First-principles data

## Ba6RhPd2Ag in R3, rhombohedral
DFT-r2SCAN results
stiffness matrix element C11: 29.9 GPa
stiffness matrix element C12: 14.7 GPa
stiffness matrix element C13: 13.5 GPa
stiffness matrix element C33: 29.4 GPa
stiffness matrix element C44: 10.8 GPa
stiffness matrix element C14: -0.6 GPa

## Ba2Cu2Se2S in C2/m, monoclinic
r²SCAN+rVV10 results
stiffness matrix element C11: 105 GPa
stiffness matrix element C12: 18.9 GPa
stiffness matrix element C13: 35.6 GPa
stiffness matrix element C22: 107 GPa
stiffness matrix element C23: 46.7 GPa
stiffness matrix element C33: 80.6 GPa